Simulation summary

formula & symmetry & case & method & remark & result \\
\hline
[Sn(HO$_2$)$_2$(OH)$_4$]²⁻ + H$_2$O$_2$ ⇌ [Sn(HO$_2$)$_3$(OH)$_3$]²⁻ + H$_2$O in water & - & ligand, in any protonation state: peroxide & LC-ωPBE-D3(BJ)/SMD//B3LYP-D4 with no outer waters & not checked against measurements, and ωB97M-V/SMD's mean absolute error on binding constants is 8.1 log units & log K at 25 °C 0.1 \\
reaction Ni(CH3N(CH3)CH2CHN(CH3)CH3)* → Ni* + CH3N(CH3)CH2CHN(CH3)CH3* on Ni-terminated δ-Ni2Si(100) (axes b < a < c) & - & - & harmonic transition-state theory on rev-vdW-DF2 & this method missed its lab check on barriers & log10(k$_f$/s⁻¹) at 200 °C 5.4; log10(k$_f$/s⁻¹) at 300 °C 6.8; log10(k$_f$/s⁻¹) at 400 °C 7.7; log₁₀(k_−1/s⁻¹), reverse step, per site with θ = 1 for each reacting adsorbate, T = 300 °C 7.9 \\
Si–C scission (cluster: Si(CH$_3$)$_2$(OH)-CH$_3$, model for: low-k OSG, etchant: aq. OH⁻) & - & microsolvated by 3 additional H2O, c(etchant) = 1 mol/L, direct path without an adduct & LC-ωPBE-D3(BJ)/SMD//B3LYP-D4 & this method missed its lab check; the change with temperature is unreliable; B3LYP-D4 and ωB97M-V disagree, so the saddle may be misplaced & log10 of the reaction rate per bond in 1/s from the Eyring equation at 80 °C with 1 M etchant -12.4 \\
N substituting for O, with H added, near the a-Al$_2$O$_3$/a-InGaZnO$_4$ interface & - & depth in a-InGaZnO$_4$ = 2.7 Å, relative to interface 2 & r2SCAN meta-GGA & one site in one model; one charge is only metastable; the glass itself may hold the carrier; the same calculation in HSE06 missed its lab check & (+1/0) charge transition level above the VBM of amorphous InGaZnO$_4$ -0.14 eV \\
CF$_3$C(O)O/Ir(111) adsorption system & - & - & rev-vdW-DF2 & this method missed its lab check & ΔE$_{form}$ (ref. H$_2$O(g), CH$_4$(g), HF(g), H$_2$(g)) 3.76 eV \\
ZrO$_2$:(Lu,Nb) in the polar Pca2₁ phase, on 12.5% and 12.5% of cation sites respectively & - & zero external stress, one Zr$_{24}$Lu$_4$Nb$_4$O$_{64}$ SQS supercell, one domain, index 1 for the long axis and 3 for the polar axis, pointing along P relative to fluorite & HSE06 hybrid DFT & not checked against measurements & piezoelectric tensor component d$_{33}$ -2.2 pm/V; piezoelectric tensor component d$_{31}$ -9.9 pm/V; piezoelectric tensor component d$_{32}$ -2.9 pm/V; piezoelectric tensor component d$_{15}$ -6.7 pm/V; piezoelectric tensor component d$_{24}$ 8.4 pm/V; d33,f (clamped film, along c) -4.90 pm/V \\
gaseous ZrCl2Br & - & name: bromodichlorozirconium & PBE0-D3(BJ)//ωB97X-D3(BJ) & not checked against measurements; a ground state's spin is unsure & EA_adiab 1.34 eV; anion VDE 1.45 eV \\
LiNbO3-type LiO$_3$Ta & - & point defect Cl$_\text{O}$ & HSE06 hybrid DFT & the host's gap is unsure; this method missed its lab check & (+1/0) CTL above the VBM 5.15 eV; (+1/0) CTL below the CBM 0.34 eV \\
perovskite SrTiO$_3$:Ba (1 Ba_Sr per 4 f.u.) & - & (001) film clamped to the lattice of SrRuO3, space group Pm & r²SCAN+rVV10 & not checked against measurements; for one orientation of the dopants & fractional contribution of oxygen to the valence band edge 0.99; fraction of Ti character at the bottom of the conduction band 0.95 \\
hydroxylated monoclinic-phase HfO$_2$ (-111), OH site density 2.3 per nm² terminal plus 2.3 per nm² bridging & - & reaction O-H* + Ru(EtCp)2 → O-Ru(EtCp)* + EtCpH (first ligand exchange), 1.31 nm² slab cell & transition-state theory on HSE06-D3(BJ)//r²SCAN+rVV10 & r2SCAN+rVV10 missed its lab check on barriers; the products lie above the transition state; the reference surface relaxed to a lower form & log10(k/s⁻¹) from the adsorbed state at 100 °C -15.9; log10(k/s⁻¹) from the adsorbed state at 200 °C -9.9; log10(k/s⁻¹) from the adsorbed state at 300 °C -5.9; log10(k/s⁻¹) from the adsorbed state at 400 °C -3.1 \\
polar orthorhombic (Pca21) Hf0.5Zr0.5O2 with Gd on 6.25% of the cation sites, Ge on 3.12% of the cation sites and compensating vacancies on 1.56% of the O sites & - & stress-free, one quasi-random Zr15Hf14Gd2GeO63 cell, uniform polarization reversal with the polar and spacer layers swapping roles & HSE06 on r²SCAN+rVV10 geometries & 4f levels left out & computed electronic band gap (at the transition state) 5.25 eV \\
oxygen vacancy near the Al$_2$O$_3$/GaN(0001) interface & - & 2.7 Å into the amorphous Al2O3 from interface 1, the Ga face, (0001), of GaN against Al2O3, total charge 0, reaction: the O vacancy + H2 → 2 H on its cations & r²SCAN + harmonic transition-state theory & one path at one site in one model; the reactants have a lower arrangement; only H's modes are counted, with one too many at the saddle; no tunnelling; not checked against measurements & H/D KIE for the forward step at 125 °C 1.7; H/D KIE for the forward step at 400 °C 1.4 \\
adsorbed H$_2$O$_2$ on a bare monoclinic ZrO$_2$ (-111) surface & - & molecularly adsorbed at 0.75 per nm² & ωB97M-V//r²SCAN+rVV10 & at best metastable, as a reacted form is lower in r2SCAN+rVV10 & E$_{ads}$ (negative for stable adsorption) -1.41 eV \\
gas-phase reaction Al(CH3)I2 → AlI + CH3I & - & - & transition-state theory on CCSD(T)//PBE0-D3(BJ) with Lindemann falloff & the same calculation in ωB97M-V missed its lab check on main-group rates & base-10 logarithm of the reaction rate constant in s⁻¹ at 300 °C in N$_2$ at 100 Pa -21.2 \\
Si(100)-(2×1) with two H atoms per dimer, one at each end & - & surface Si atom (bonded to H and 2 Si, and to Co of the adsorbate; 0.3 Å above the adsorbate-free surface's top heavy atom) beside the adsorbed product of the step Si-H* + CoCp2 → Si-Co(C5H5)* + CpH, surface coverage 0.85 nm⁻² & r²SCAN on r²SCAN+rVV10 geometries & the product may have lower forms & Bader charge on Si in the ground state 0.78 e; Si Bader charge (core-hole state, incl. hole charge) -0.44 e \\
bare Mo(110) slab & - & reaction MoO2Cl2 → MoO2Cl* + Cl* at a full inhibitor layer of 1-hexyne (bound by BuCCH → C6H9* + ½ H2; 5.9 per nm²), 1.54 nm² surface unit cell, gas-phase pressure of 10 Pa & transition-state theory on r²SCAN+rVV10 & not checked against measurements; from a constrained structure, not a true saddle; the inhibitors move aside, over an unknown barrier; the top may be a constrained point on the way into the layer; with estimated vibrations & Arrhenius activation energy of the reaction from the adsorbed state at 400 °C 2.25 eV; log₁₀ of the Arrhenius prefactor for the surface reaction starting from the adsorbed state, in s⁻¹, at 400 °C 11.8; common logarithm of the forward reaction rate coefficient (per second, from the adsorbed state) at 400 °C -5.0; decadic logarithm of the reverse reaction rate constant, k in s⁻¹, at 400 °C -1.8; log10 of the gross forward rate per site in s⁻¹ at 400 °C, not corrected for the reverse reaction -14.9 \\
amorphous oxide with a metal composition of In:Ga:Zn = 5:1:3 & - & In atom (neighbours O at 2.06, 2.12, 2.21, 2.23, 2.28 and 2.57 Å; nearest metal In at 3.18 Å; 4.34 Å from the defect) at an O vacancy (charge +1; the missing O was bonded to 4 In; nearest metals In at 2.0 Å, In at 2.3 Å, In at 2.4 Å, In at 2.6 Å and In at 3.7 Å) & LAK on r²SCAN geometries & not checked against measurements; a learned potential made the glass; it may ionize in a larger cell; the isotropic part lacks core polarization; this form is never the stable one in HSE06 & isotropic hyperfine constant A$_{iso}$ of ¹¹⁵In 106 MHz; weakest principal hyperfine coupling to the indium-115 nucleus 104 MHz; intermediate-magnitude principal value of the ¹¹⁵In hyperfine tensor 104 MHz; ¹¹⁵In hyperfine coupling tensor principal component (largest in magnitude) 109 MHz \\
bare Ru(0001) & - & trichloro(cyclopentadienyl)hafnium adsorbed on a full inhibitor layer of bis(dimethylamino)dimethylsilane (bound by SiMe2(NMe2)2 → SiC6H17N2* + ½ H2; 1.9 per nm²), 1.57 nm² cell, gas at 10 Pa & transition-state theory on optB88-vdW//r²SCAN+rVV10 & not checked against measurements; with estimated vibrations & log10 of the equilibrium fractional coverage by the intact molecule at 250 °C, ignoring reactions -7.6 \\
amorphous TiO$_2$ with 4.1 OH per 100 Å² of surface & - & reaction [C4H9S]* + TiCl4 → Cl* + [C4H9S]TiCl3 at a full inhibitor layer of butanethiol (bound by BuSH + OH* → C4H9S* + H2O; 2.7 per nm²), 1.46 nm² surface unit cell, gas-phase pressure of 10 Pa & transition-state theory on ωB97M-V//r²SCAN+rVV10 & not checked against measurements; in the adsorbed product the ligand only bridges to the surface; no saddle was found; one patch of a glass that a learned potential made; the products lie above the transition state; with estimated vibrations & log10(r$_{net}$ / s⁻¹) per site at 150 °C, competing reactions neglected -5.3; log10(r$_{net}$ / s⁻¹) per site at 250 °C, competing reactions neglected -0.5; log10(r$_{net}$ / s⁻¹) per site at 350 °C, competing reactions neglected 2.6 \\
the gas-phase dissociative electron attachment e⁻ + CHFClI → CHFI + Cl⁻ & - & - & CCSD(T)//ωB97X-D3(BJ) & not checked against measurements & thermochemical reaction threshold ΔE(0 K) -0.14 eV \\
antipolar orthorhombic (Pbca) HfO2 with Si on 6.25% of the cation sites, with the dopants filling adjacent cation planes in turn, normal to the polar phase's c axis & - & unstrained Hf$_{30}$Si$_2$O$_{64}$ supercell & r²SCAN+rVV10 & not checked against measurements & energy relative to the polar orthorhombic Pca2_1 phase 14.3 meV per formula unit \\
Rh & Fm-3m & point defect N$_\text{i}$, N$_2$ partial pressure of 1 bar, provided no compound precipitates & PBEsol on rescaled r²SCAN geometries & the same calculation in r2SCAN missed its lab check on heats of solution & log₁₀ c$_{eq}$ (dissolved N atoms per host atom, T = 100 °C) -25.2; log₁₀ c$_{eq}$ (dissolved N atoms per host atom, T = 400 °C) -15.9; log₁₀ c$_{eq}$ (dissolved N atoms per host atom, T = 800 °C) -11.5 \\
CaNi$_2$Si$_2$ & I4/mmm & r2SCAN-relaxed structure & HSE06 hybrid DFT & - & Fermi velocity averaged over the Fermi surface 7.41 ×10⁵ m/s \\
single interstitial K atom in a-La$_2$Si$_2$O$_7$ & - & q = +1 e, Fermi level in mid-gap, arithmetic mean over the global-minimum sites of the cells & HSE06 on r²SCAN geometries & not checked against measurements; a learned potential made the glass & solution energy relative to a free K atom -2.31 eV \\
elementary step SiH$_3$Cl* + * → SiH$_3$* + Cl* on tetragonal MoSi$_2$(112) with Si termination & - & - & r²SCAN+rVV10//rev-vdW-DF2 & not checked against measurements & reaction energy with each species adsorbed separately -1.32 eV \\
Si(001)-(2×1):Cl & - & reaction AsH3(g) + Cl* → AsH2* + HCl(g) (exchange with a surface group; the two bonds swap partners) at a surface Ge atom next to Si, periodic cell with a 2.36 nm² cross section & HSE06-D3(BJ)//r²SCAN+rVV10 with a ωB97M-V cluster correction & not checked against measurements; includes a rearrangement after desorption & gaseous product desorption energy -0.16 eV \\
B20 CoSi & - & point defect Cu$_\text{Co}$ & DFT (PBEsol) & not checked against measurements & lowest eigenvalue of the elastic dipole tensor (positive for lattice expansion) 3.1 eV; middle principal value of the elastic dipole tensor P$_{ij}$ (positive = expands the crystal) 3.1 eV; P$_1$ (elastic dipole principal values ordered P$_1$ ≥ P$_2$ ≥ P$_3$, positive for dilatation of the crystal) 5.2 eV \\
NH$_2$/NH-terminated β-Si$_3$N$_4$(0001) (6.0 NH$_2$ nm⁻², 6.0 NH nm⁻²) & - & loss peak (mostly the antisymmetric N-H stretch of weakly hydrogen-bonded NH2 bonded to Si) in the infrared difference spectrum (after less before, reacting groups only, field normal to the surface, 20 cm-1 line width) of the step N-H* + HfCp(NMe2)3 → N-Hf(C5H5)(NMe2)2* + HNMe2, lateral cell size 1.5 nm² & r²SCAN+rVV10 & such values missed their lab check in r2SCAN+rVV10; the product may have lower forms & band position (harmonic approximation) 3604 1/cm \\
the product complex of the gas-phase ligand exchange In(CH3)3 + AlCl3 → In(CH3)2Cl + Al(CH3)Cl2 & - & singlet & ωB97X-D3(BJ) & - & In–C distance (bond broken in the reaction) 4.54 Å; Mayer bond order of the reaction's scissile In–C bond 0.00; Al–Cl distance (bond broken in the reaction) 2.25 Å; Mayer bond order of the reaction's scissile Al–Cl bond 0.74; In–Cl distance (bond formed in the reaction) 2.59 Å; Mayer bond order of the In–Cl bond formed in the reaction 0.41 \\
amorphous oxide with a metal composition of In:Ga:Zn = 1:3:6 & - & Ga atom (bonded to 4 O at 1.79 to 1.92 Å), non-defective cell, melt-quench realization 2 & r²SCAN with semicore states & such values missed their lab check; a learned potential made the glass & ⁷¹Ga quadrupole coupling C_Q (eQV_zz/h) -23.7 MHz \\
amorphous In-Ga-Zn oxide (In:Ga:Zn = 3:1:1) & - & O atom (bonded to 4 In at 2.12 to 2.29 Å), defect-free, quenched sample 3 & HSE06 on r²SCAN geometries & such values missed their lab check; a learned potential made the glass & C_Q (e²qQ/h) of ¹⁷O 3.02 MHz \\
amorphous oxide with a metal composition of In:Ga:Zn = 2:1:1 & - & Zn atom (bonded to 4 O and 1 H; to 4 O without the defect; 1.85 Å from the defect) at an O vacancy holding two H (charge +2; as one H on metal and a hydroxyl; the missing O was bonded to 1 In, 1 Ga and 1 Zn; nearest metals Ga at 1.8 Å, Zn at 2.1 Å, In at 2.1 Å, Ga at 3.0 Å and Zn at 3.6 Å) & LAK on r²SCAN geometries & such values missed their lab check; a learned potential made the glass; includes a lasting rearrangement of the glass & ⁶⁷Zn NMR quadrupolar coupling parameter C_Q 37.5 MHz \\